Relaxed structures from a DFT study of the aqueous cleavage of the Si-O bond of Si(CH3)(OH)2-OSiH3 (a cluster model of a low-k organosilicate) by OH⁻; 1 further explicit water

They can include metastable forms and fragments. Learned potentials proposed many of the starting structures.

The reactants' complex (1 C, 11 H, 5 O and 2 Si atoms, charge -1, singlet), relaxed in B3LYP-D4 in a continuum of water:
19
pbc="F F F"
C -2.349 1.48 -0.949
Si -0.883 0.66 -0.151
O -1.222 -0.49 0.898
O 0.026 1.908 0.482
O 0.055 0.031 -1.404
Si 0.595 -1.457 -1.827
O 0.751 -1.401 2.267
O 2.149 0.901 1.978
H -2.034 2.244 -1.679
H -2.986 1.972 -0.196
H -2.967 0.737 -1.481
H -0.05 -1.072 1.709
H 0.81 1.626 1.01
H -0.525 -2.425 -1.964
H 1.556 -1.994 -0.829
H 1.287 -1.343 -3.135
H 1.138 -2.124 1.754
H 2.917 0.74 1.409
H 1.732 0.007 2.108

The products' complex (1 C, 11 H, 5 O and 2 Si atoms, charge -1, singlet), relaxed in B3LYP-D4 in a continuum of water:
19
pbc="F F F"
C 2.737 1.644 -0.663
Si 1.073 0.899 -0.37
O 0.488 0.133 -1.732
O 1.163 -0.176 0.861
O -1.118 -1.241 1.371
Si -1.563 -2.499 0.472
O -0.006 2.105 -0.074
O -2.271 1.067 0.983
H 3.468 0.866 -0.937
H 3.104 2.156 0.241
H 2.698 2.38 -1.482
H 0.87 -0.732 -1.944
H 0.279 -0.64 1.096
H -2.025 -3.67 1.284
H -2.695 -2.177 -0.457
H -0.454 -3.014 -0.395
H -0.888 1.811 0.283
H -2.969 0.949 0.322
H -1.889 0.14 1.139

An intermediate (1 C, 11 H, 5 O and 2 Si atoms, charge -1, singlet), relaxed in B3LYP-D4 in a continuum of water:
19
pbc="F F F"
C -0.462 1.007 -1.195
Si 0.103 -0.562 -0.317
O 0.167 -0.563 1.388
O 0.58 -1.958 -1.174
O 1.83 -0.025 -0.342
Si 2.76 0.764 0.723
O -1.583 -1.226 -0.307
O -3.475 0.138 0.998
H -1.555 1.11 -1.267
H -0.058 1.898 -0.687
H -0.052 1.019 -2.22
H -0.682 -0.804 1.783
H 1.538 -1.952 -1.31
H 2.091 1.96 1.313
H 3.216 -0.088 1.859
H 3.988 1.249 0.03
H -1.622 -2.167 -0.086
H -4.006 0.572 0.315
H -2.778 -0.371 0.495
